Computed values

According to DD-r2SCANH, SnRb$_2$H$_5$F [I4mm, no. 107] has a threshold energy for strong absorption (10 per micrometer) of 6.992 eV, a reflectance at 589 nm of 5.385 %, a real part of the complex refractive index at 589 nm of 1.604, an imaginary part of the refractive index at 589 nm of 0.000, a real part of the complex refractive index at 193 nm of 1.912 and an imaginary part of the refractive index at 193 nm of 0.064.
At the r2SCAN meta-GGA level, chalcopyrite GaCuSe$_2$ (ε$_{biax}$ = +1.6% in the (110) plane, all other strains zero) shows a threshold energy for strong absorption (10 per micrometer) of 1.729 eV, a reflectance at 589 nm of 34.02 %, a real part of the complex refractive index at 589 nm of 3.260, an imaginary part of the refractive index at 589 nm of 1.271, a real part of the complex refractive index at 193 nm of 2.096 and an imaginary part of the refractive index at 193 nm of 1.780. In experiments on unstrained GaCuSe2 (I-42d), the refractive index is 2.97 (single crystal, at 810 nm).
According to PBE0, LaIn2BiSe4 [P2/m] has a threshold energy for strong absorption (10 per micrometer) of 2.174 eV, a reflectance at 589 nm of 37.93 %, a real part of the complex refractive index at 589 nm of 4.174, an imaginary part of the refractive index at 589 nm of 0.356, a real part of the complex refractive index at 193 nm of 1.189 and an imaginary part of the refractive index at 193 nm of 2.321.
According to rev-vdW-DF2, SiH4 [C2/c] (at 8 GPa) has a threshold energy for strong absorption (10 per micrometer) of 5.705 eV, a reflectance at 589 nm of 12.45 %, a real part of the complex refractive index at 589 nm of 2.091, an imaginary part of the refractive index at 589 nm of 0.000, a real part of the complex refractive index at 193 nm of 3.484 and an imaginary part of the refractive index at 193 nm of 1.163.
According to MS0, orthorhombic ZrCaO$_3$ [Pnma, no. 62] has a threshold energy for strong absorption (10 per micrometer) of 4.924 eV, a reflectance at 589 nm of 12.59 %, a real part of the complex refractive index at 589 nm of 2.100, an imaginary part of the refractive index at 589 nm of 0.000, a real part of the complex refractive index at 193 nm of 2.509 and an imaginary part of the refractive index at 193 nm of 1.277. Measurements on ZrCaO3 (Pnma) find a refractive index of 2.06 (orthorhombic perovskite, at 589 nm, greatest principal value).
At the HSE06 hybrid DFT level, BiMgRbCl$_6$ [P312, no. 149] (at 3 GPa) shows a threshold energy for strong absorption (10 per micrometer) of 5.130 eV, a reflectance at 589 nm of 8.885 %, a real part of the complex refractive index at 589 nm of 1.849, an imaginary part of the refractive index at 589 nm of 0.000, a real part of the complex refractive index at 193 nm of 2.482 and an imaginary part of the refractive index at 193 nm of 0.648.
According to r2SCAN meta-GGA, AgCuIn2Te4 [I-42m] has a threshold energy for strong absorption (10 per micrometer) of 1.427 eV, a reflectance at 589 nm of 29.48 %, a real part of the complex refractive index at 589 nm of 3.059, an imaginary part of the refractive index at 589 nm of 0.935, a real part of the complex refractive index at 193 nm of 1.499 and an imaginary part of the refractive index at 193 nm of 2.103.
According to r2SCAN meta-GGA, Al$_8$N$_2$AsP$_3$Sb$_2$ [C2, no. 5] has a threshold energy for strong absorption (10 per micrometer) of 2.288 eV, a reflectance at 589 nm of 33.70 %, a real part of the complex refractive index at 589 nm of 3.765, an imaginary part of the refractive index at 589 nm of 0.106, a real part of the complex refractive index at 193 nm of 1.748 and an imaginary part of the refractive index at 193 nm of 2.472.